* marcasite FeS2 in Pnnm, at 2 GPa: r2SCAN meta-GGA theoretical E_gap 1.3 eV
* TbRu2B2 in I4/mmm, no. 139, with the lattice vectors of TbFe2B2: HSE06 hybrid DFT theoretical E_gap 0.0 eV
* Cu2CdGeSSe3 in Cm, at 3 GPa: HSE12s theoretical E_gap 1.4 eV
* AlBN2 in Cm, no. 8: optB88-vdW theoretical E_gap 2.3 eV